{"formula": "CrO(SO4)", "sg": "Cm", "xc": "r2SCAN+U", "mass per unit volume [g/cc]": 3.18}